Simulation summary

## Mo2AlSi3 (No. 99)
DFT (r2SCAN) results
mean interband ε″ (800–2500 nm): 11

## CuV4Se8 (F-43m)
DFT (r2SCAN) results
volume per atom: 20.3 Å³/atom

## Ni4Co2PdSe12 (No. 12)
r²SCAN+rVV10 results
volume per atom: 18.6 Å³/atom

## CsTl3Cl6 (No. 14)
r²SCAN+rVV10 results
mean net atomic charge of Cs from Bader analysis: 0.87 e
mean net atomic charge of Tl from Bader analysis: 0.97 e
mean net atomic charge of Cl from Bader analysis: -0.63 e

## Ba2Pd6AlSn (C2/m)
DFT (r2SCAN) results
plasma frequency ωp: 3.01 eV
rms band velocity at the Fermi level: 4.69 ×10⁵ m/s
product of electrical resistivity ρ and carrier mean free path λ: 28.2 ×10⁻¹⁶ Ω m²
minimum plasma frequency: 2.52 eV
highest plasma frequency ωp in any direction: 3.36 eV
ρ0λ along the best axis: 23.3 ×10⁻¹⁶ Ω m²

## Ti2PdPt (No. 123)
DFT (r2SCAN) results
volume per atom: 15.4 Å³/atom

## La2ScPt4Sn3 (No. 115)
DFT (r2SCAN) results
Pt 5d orbital occupancy per atom: 9.0
centre of gravity of the occupied Pt 5d states with respect to the Fermi energy: -3.53 eV
Sn 5s orbital occupancy per atom: 1.4
centre of gravity of the occupied Sn 5s states with respect to the Fermi energy: -8.05 eV
Sn 5p orbital occupancy per atom: 2.9
centre of gravity of the occupied Sn 5p states with respect to the Fermi energy: -3.27 eV

## Ni3Cu4Zn2 (No. 12)
DFT (r2SCAN) results
R at λ = 450 nm: 57 %
R at λ = 550 nm: 57 %
R at λ = 633 nm: 61 %
R at λ = 650 nm: 62 %